| Crystal | Case | Functional | Remark | Result |
|---|---|---|---|---|
| Si36N22C28H54 model of a-SiCN:H at 39 at% H | reaction Si-H + HBr → Si-Br + H2 of one molecule with one Si-H bond, one typical bond, r(Si–H) = 1.5 Å, CN(attacked Si) = 1 H + 1 N + 2 C, CN(leaving H) = 1 Si | transition-state theory on r²SCAN+rVV10 | not checked against measurements; the glass is a bond-switching model; no tunnelling or back reaction | log10 of the prefactor in s⁻¹ (including the zero-point term, 25 °C) 13.5; log10 of the rate constant in s⁻¹ (once the molecule is beside the bond, 400 °C) 4.4; log10 of the rate per bond in s⁻¹ (in equilibrium with the gas at 1 bar, 400 °C) 1.0; log10 of the prefactor in s⁻¹ (including the zero-point term, 400 °C) 13.5; log10 of the rate constant in s⁻¹ (once the molecule is beside the bond, 900 °C) 8.3; log10 of the rate per bond in s⁻¹ (in equilibrium with the gas at 1 bar, 900 °C) 3.7 |
| Si2N2O with an amorphous structure | reaction Si-O + H2O → Si-OH + H-O of one molecule with one Si-O bond, for one 1.63 Å Si–O bond selected for low transition-state energy, attacked Si coordinated by 3 O and 1 N, leaving O by 2 Si, Si–O–Si angle 120° | transition-state theory on r²SCAN+rVV10 | not checked against measurements; a learned potential made the glass; the attacked bond doesn't fully break; no tunnelling or back reaction | log10 of the prefactor in s⁻¹ (including the zero-point term, 900 °C) 13.4 |